DFT results

Q: What does HSE06 give for F-decorated O vacancy near the interface of amorphous Al$_2$O$_3$ on amorphous SiO$_2$ (2.1 angstroms inside the Al$_2$O$_3$ (amorphous) from interface 1) (remark: one site in one model; this method missed its lab check)?
A: The Fermi-contact term A$_{iso}$ for Al-27, atom of highest spin density, q = 0 is 760.3 MHz.

Q: What does HSE06+D3(BJ) give for a V_O defect in the vicinity of the interface between a-Al$_2$O$_3$ and the (001) surface of SnO (1.5 Å deep in the a-Al$_2$O$_3$ layer measured from interface 2, bonded to 3 Al) (remark: one site in one model; this method missed its lab check)?
A: The Fermi-contact term A$_{iso}$ for Al-27, atom of highest spin density, q = +1 is 324.4 MHz.

Task: estimate the HSE06 result for a missing oxygen atom near the interface of o-Hf$_{0.5}$Zr$_{0.5}$O$_2$(100) on a-Al$_2$O$_3$ (2.9 Å deep in the a-Al$_2$O$_3$ layer measured from interface 2, bonded to 3 Al) (remark: one site in one model; this method missed its lab check).
Answer: Fermi-contact term A$_{iso}$ for Al-27, atom of highest spin density, q = +1 240.4 MHz

Q: What does HSE06 give for a missing oxygen atom near the interface of o-HfO$_2$(100) on a-Al$_2$O$_3$ (5.1 Å deep in the a-Al$_2$O$_3$ layer measured from interface 2, bonded to 3 Al) (remark: one site in one model; this method missed its lab check)?
A: The Fermi-contact term A$_{iso}$ for Al-27, atom of highest spin density, q = +1 is 726.4 MHz.

Task: estimate the HSE06 result for the oxygen vacancy with 2 added hydrogen atoms near the interface of Al$_2$O$_3$ on As-terminated GaAs(001) (located 1.8 Å into the amorphous Al$_2$O$_3$ film from interface 1, the upper As-terminated (001) GaAs surface) (remark: one site in one model; the passivant doesn't stay bonded at the defect; its depth differs with its charge; this method missed its lab check).
Answer: Fermi-contact term A$_{iso}$ for Al-27, atom of highest spin density, q = +1 343.1 MHz